Computed values

Formula, Space group, Theory, Result, measured
Lu2O3, Ia-3, r2SCAN, ε∞ (r2SCAN) 3.87, electronic permittivity = 4
Y5GaS4, Cmcm, r²SCAN+rVV10, net magnetization 0.00 μB/atom, -
Ac2Co, Pnma, r2SCAN, largest atom-resolved magnetic moment 1.42 μ_B; μ_0M_s 0.00 T; magnitude of the spin polarization at the Fermi level 0.00 %; ferromagnetic stabilization energy relative to the lowest competing magnetic order -33 meV per magnetic atom, -
Y4Ir3, I-43d, r2SCAN, atomic volume 22.4 Å^3/atom, -